First-principles data

gaseous PH2(iBu) | PBE0-D3(BJ) | dipole moment 1.39 D | HOMO energy -7.08 eV | calculated HOMO-LUMO gap 6.83 eV | zero-point energy 367.2 kJ/mol | standard entropy at 298 K 352 J/(mol K) | harmonic wavenumber of the strongest infrared band 3038 cm-1
C on Si's site near the interface of SiO2 on 4H-SiC(1-100), 2.0 Å into the 4H-SiC from interface 1, at a site bonded to 4 C, Fermi level at the VBM of 4H-SiC, against graphite and Si | HISS (remark: one site in one model; not checked against measurements) | formation energy (charge +1) 4.02 eV | formation energy (charge 0) 4.81 eV | formation energy (charge -1) 8.20 eV | formation energy (charge -2) 12.22 eV